Calculations on the reaction Si(OH)(OtBu)3 → C12H27O4Si* + H* (by O-H scission, and then H2O leaves to the gas; Si(OH)(OtBu)3 = tris(tert-butoxy)(hydroxy)silane) at a full inhibitor layer of (dimethylamino)trimethylsilane (bound by SiMe3(NMe2) + H* → SiC3H9* + C2H7N; 2.8 per nm²) on amorphous SiO<sub>2</sub> surface with an OH density of 4.1 nm⁻² (1.45 nm² cell) with ωB97M-V//r2SCAN+rVV10 (remark: not checked against measurements; a higher saddle may lie on the way; an unconfirmed saddle; one patch of a glass that a learned potential made; the slab has a lower form) yield an apparent activation energy relative to the separated reactants of 1.73 eV, an activation energy E<sub>a</sub> referenced to the adsorbed state of 2.56 eV and an inhibitor-induced shift in transition-state energy (inhibited minus uninhibited surface, each at its best site) of 1.99 eV.
Calculations on the reaction Ta(NtBu)(NMe2)3 → Ta(NtBu)(NMe2)2* + NMe2* (Ta(NtBu)(NMe2)3 = (tert-butylimido)tris(dimethylamido)tantalum) at a full inhibitor layer of butanethiol (bound by BuSH → C4H9S* + ½ H2; 5.7 per nm²), less one molecule per cell, on Ru (0001), bare (1.57 nm² cell) with optB88-vdW//r2SCAN+rVV10 (remark: not checked against measurements; a structure isn't fully relaxed; from a constrained structure, not a true saddle) yield an apparent activation energy relative to the separated reactants of 4.39 eV, an activation energy E<sub>a</sub> referenced to the adsorbed state of 5.42 eV and an inhibitor-induced shift in transition-state energy (inhibited minus uninhibited surface, each at its best site) of 7.33 eV.
Calculations on the reaction C4H9S* + H2O → BuSH + OH* at a full inhibitor layer of butanethiol (bound by BuSH → C4H9S* + ½ H2; 6.1 per nm²) on W (110), bare (1.48 nm² cell) with r2SCAN+rVV10 (remark: this method missed its lab check on layers' densities and losses) yield an apparent activation energy relative to the separated reactants of 0.44 eV, an E(adsorbed products) − E(separated reactants) of 0.26 eV, a reaction energy from the separated reactants to the separated products of 1.45 eV and a by-product desorption energy of 1.19 eV.
Calculations on the reaction NiCp2 → C10H9Ni* + H* (by C-H scission; NiCp2 = bis(cyclopentadienyl)nickel) at a full inhibitor layer of aniline (bound by aniline → C6H6N* + ½ H2; 5.4 per nm²), less one molecule per cell, on Cu (111), bare (1.48 nm² cell) with rev-vdW-DF2//r2SCAN+rVV10 (remark: not checked against measurements) yield an apparent activation energy relative to the separated reactants of 2.46 eV, an activation energy E<sub>a</sub> referenced to the adsorbed state of 2.98 eV, an inhibitor-induced shift in transition-state energy (inhibited minus uninhibited surface, each at its best site) of 2.34 eV and an E(adsorbed products) − E(separated reactants) of 2.00 eV.
With rev-vdW-DF2//r2SCAN+rVV10, we obtain for the reaction O-H* + Hf(NEtMe)4 → O-Hf(NEtMe)3* + HNEtMe (Hf(NEtMe)4 = tetrakis(ethylmethylamido)hafnium) at a full inhibitor layer of (dimethylamino)trimethylsilane (bound by SiMe3(NMe2) + H* → SiC3H9* + C2H7N; 2.5 per nm²), less one molecule per cell, on amorphous HfO<sub>2</sub> surface with an OH density of 6.7 nm⁻² (1.19 nm² cell) (remark: not checked against measurements; one patch of a glass that a learned potential made; the top may be a constrained point on the way into the layer) an apparent activation energy relative to the separated reactants of -0.18 eV.
With optB88-vdW//r2SCAN+rVV10, we obtain for the reaction [C4H10Si]H* + Ru(EtCp)2 → [C4H10Si]Ru(EtCp)* + EtCpH (Ru(EtCp)2 = bis(ethylcyclopentadienyl)ruthenium) at a full inhibitor layer of butylsilane (bound by SiH3(nBu) → SiC4H11* + ½ H2; 5.6 per nm²), less one molecule per cell, on bare TiN(100) (1.78 nm² cell) (remark: not checked against measurements; from a constrained structure, not a true saddle; other bonds change too) an apparent activation energy relative to the separated reactants of 4.97 eV and an activation energy E<sub>a</sub> referenced to the adsorbed state of 5.81 eV.